Simulation summary

[r2SCAN+rVV10] CsSnS2 (C2, No. 5): volume = 35.3 Å³ per atom